Formula	Case	Functional	Remark	Result
(2×1)-reconstructed Si(100) carrying one I on every dimer atom	etch step (*Si)2(*SiI)SiI + Br(g) → (*Si)2SiIBr + *SiI• (Br• breaking the Si-Si dimer bond), cell area 1.18 nm²	r²SCAN+rVV10	a ligand bridges two atoms, which the equation doesn't show; includes the strain of a crowded layer; without the halogen atom's spin-orbit coupling	zero-point correction to ΔEr, infinitely separated reactants to product 0.01 eV
otherwise H-covered Ge(001)-2×1	reaction SiH2Cl2(g) → SiHCl2* + H* (dissociative adsorption; SiHCl2 goes to the Sn atom and H to the Ge atom) at the two atoms of one dimer (bare Ge and bare Sn), 2.56 nm² cell	r²SCAN+rVV10	one fragment hasn't reached its own site; other bonds change too; the product isn't quite the equation's	change in the product's energy relative to the separated reactants on including ZPE -0.05 eV
Ge(111) with a full layer of H, one on each top Ge atom	etch step (*Ge)GeHCl2 + H(g) → *Ge• + GeH2Cl2(g) (H• breaking the last Ge-Ge back bond), cell area 1.25 nm²	r²SCAN+rVV10	its electronic state is in doubt	change in zero-point energy from the separated reactants to the separated products 0.19 eV
hydroxylated monoclinic ZrO2(-111) with 2.3 terminal OH, 2.3 bridging OH and 2.3 H2O per nm²	etch step *Zr + *OH + HI(g) → *Zr-I + H2O(g) (HI turning OH into H2O), in-plane cell area of 1.33 nm²	r²SCAN+rVV10	-	change in zero-point energy from isolated reactants to isolated products 0.05 eV
Ti(0001) with 3.4 F per nm² on its terrace	etch step *TiF + *F → TiF2(g) (the Ti is an adatom, and takes F from the terrace), 1.19 nm² cell	r²SCAN+rVV10	r2SCAN+rVV10's magnetism here may be an artefact; the open-shell product is less sure	ΔZPE of reaction with the products at infinite separation -0.05 eV
β-Si3N4(0001) with 6.0 NH2 and 6.0 NH per nm²	etch step (*N)2(*NH)Ge(NH2) + HCl(g) → (*N)2(*NH)GeCl + NH3(g) (HCl replacing NH2; Ge in place of the reacting Si atom), 1.50 nm² cell	r²SCAN+rVV10	-	change in zero-point energy from isolated reactants to isolated products 0.06 eV
a-HfO2 slab with a surface OH concentration of 6.7 per nm²	reaction O-ZrCl3* + H2O → O-ZrCl2(OH)* + HCl (co-reactant's ligand exchange; following O-H* + ZrCl4 → O-ZrCl3* + HCl; the grafted Zr is bonded to one O and one OH of the surface), simulation cell of area 1.19 nm²	r²SCAN+rVV10	one patch of a glass that a learned potential made	zero-point vibrational energy (ZPVE) correction to the energy of reaction, from separated reactants to separated products -0.10 eV